{"formula": "diamond cubic Si", "sg": "Fd-3m", "case": "interstitial N, charge +1, C2v symmetry, local vibrational mode: the 2nd highest of 2", "xc": "DFT (r2SCAN)", "fraction of the mode's kinetic energy localized on the defect's N atom": 0.80, "mode KE fraction on one Si at 1.78 Å from defect N (higher of 2 values)": 0.10, "mode KE fraction on one Si at 1.78 Å from defect N (lower of 2 values)": 0.10, "angular deviation from ⟨110⟩ of the motion of the nitrogen atom in the defect [degrees]": 0}
{"formula": "hexagonal GaN", "case": "V_{Ga}-B_{Ga}, charge -3, C1 symmetry, local vibrational mode: the 5th highest of 6 found about its light atoms, in a phonon gap", "xc": "DFT (r2SCAN)", "remark": "the defect has a further local mode, which wasn't calculated; further local modes may be missing", "fraction of the mode's kinetic energy localized on the defect's B atom": 0.27, "normalized kinetic energy distribution (KED) weight in the mode for a neighboring N atom 1.73 Å away from the defect's B": 0.17, "KE(N)/KE(mode) for N at 1.70 Å from defect B (higher ratio of 2 such atoms)": 0.17, "proportion of the vibrational mode's kinetic energy carried by an N neighbour 1.70 Å away from the B of the defect (lesser share of 2 such neighbours)": 0.13, "normalized kinetic energy distribution (KED) weight in the mode for a neighboring N atom 1.51 Å away from the defect's B": 0.04, "polar angle θ of the displacement relative to c (defect B) [degrees]": 25}